Calculated properties

Task: estimate the DFT-PBEsol result for Sr substituting for K in KLaSiS4 [P21] (1 in 4) (remark: doubtful).
Answer: total spin magnetic moment of the cell 0.216 μB and maximum local spin moment 0.020 μB

Task: estimate the r2SCAN+D3(BJ)-ATM result for Au_Mg in MgAg2GeO4 [I-4] (1/4 substitution).
Answer: total spin magnetic moment of the cell 0.999 μB and maximum local spin moment 0.198 μB

Task: estimate the DFT (LDA) result for Bi_Sn in CuAlSnSe4 [I-4] (1/5 substitution) (remark: doubtful).
Answer: total spin magnetic moment of the cell 0.006 μB and maximum local spin moment 0.000 μB

Q: What does HISS give for Ru_Os in BaOsO3 [Pm-3m] (1/7 substitution)?
A: The total spin magnetic moment of the cell is 14 μB and the maximum local spin moment is 1.300 μB.

Task: estimate the r2SCAN+D3(BJ)-ATM result for Cu_Zn in Rb4CdZnSn2 [C2/m] (1/4 substitution).
Answer: total spin magnetic moment of the cell 0.917 μB and maximum local spin moment 0.086 μB

Task: estimate the DFT-PBEsol result for Cl_O (site 1 of 2) in Na3Ca2TaO6 [Fddd] (1/12 substitution) (remark: doubtful: the moment doesn't fit the electron count, so bands are partly filled on this k-mesh).
Answer: total spin magnetic moment of the cell 0.849 μB and maximum local spin moment 0.254 μB

Task: estimate the DFT-PBEsol result for Li_Sc in thortveitite (scandium disilicate) (1/8 substitution).
Answer: total spin magnetic moment of the cell 2 μB and maximum local spin moment 0.313 μB

Task: estimate the DFT (r2SCAN) result for V_F^× in LiTl2FeF6 [Fm-3m] (40-atom supercell).
Answer: total spin magnetic moment of the cell 19 μB

Task: estimate the hybrid DFT (HSE06) result for Fe_Ni in tetragonal nickel chromite (1/4 substitution).
Answer: total spin magnetic moment of the cell 34 μB and maximum local spin moment 3.642 μB

Task: estimate the mTASK result for Cl_O (site 6 of 7) in La3TaO7 [P-1] (1/28 substitution).
Answer: total spin magnetic moment of the cell 1 μB and maximum local spin moment 0.661 μB

Task: estimate the DFT-PBEsol result for Y_Ho in Rb2NaHoF6 [I4/m] (1/4 substitution).
Answer: total spin magnetic moment of the cell 12 μB and maximum local spin moment 3.858 μB

Task: estimate the DFT (r2SCAN) result for Zr_Cd in hexagonal cadmium telluride (1/18 substitution) (remark: doubtful: the moment doesn't fit the electron count, so bands are partly filled on this k-mesh).
Answer: total spin magnetic moment of the cell 1.75 μB and maximum local spin moment 1.094 μB

Task: estimate the AM05 result for Cu_i^× in La3CoGaS7 [P63] (24-atom supercell).
Answer: total spin magnetic moment of the cell 5 μB and maximum local spin moment 2.054 μB

Q: What does DFT-PBEsol give for Sb_Te in KTeOF3 [P21] (1/4 substitution)?
A: The total spin magnetic moment of the cell is 1 μB and the maximum local spin moment is 0.159 μB.

Task: estimate the rVV10 result for Pb substituting for Bi in SrBi2O4 [R-3m] (1 in 8) (remark: doubtful: the moment doesn't fit the electron count, so bands are partly filled on this k-mesh).
Answer: total spin magnetic moment of the cell 0.556 μB and maximum local spin moment 0.112 μB

Task: estimate the DFT (LDA) result for a neutral Sc-on-Te antisite (next to 3 Cu and 2 Sc) in CsSc3Cu2Te6 [C2/m] (36-atom cell) (remark: doubtful).
Answer: total spin magnetic moment of the cell 0.000 μB and maximum local spin moment 0.000 μB